Simulation summary

Compound & System & Functional & Remark & Initial-state gallium 1s core-electron binding energy minus its mean value in the film without defects [eV] & Initial-state Ga 1s core-level binding energy shift relative to the same atom in the defect-free structure [eV] \\
\hline
melt-quenched amorphous InGaZnO$_4$ (quench rate 3 K/ps) & Ga atom (bonded to 4 O; 3.48 Å from the defect) at interstitial H (charge +1; as a hydroxyl; nearest metals Zn at 2.3 Å, Ga at 2.4 Å, In at 2.5 Å, In at 2.8 Å and Zn at 3.0 Å) & r²SCAN & not checked against measurements; a learned potential made the glass; includes a lasting rearrangement of the glass; without the cell's charged background, about 0.2 eV higher per unit of positive charge; with the core hole its sign may differ & -0.39 & -0.03 \\